Q: What does r²SCAN with HSE06's shift give for amorphous Si85La15 oxide (remark: a learned potential made the glass)?
A: The refractive index at 633 nm is 1.564.

Task: estimate the r2SCAN result for amorphous Si61Al24La15 oxide (remark: a learned potential made the glass).
Answer: static dielectric constant 7.59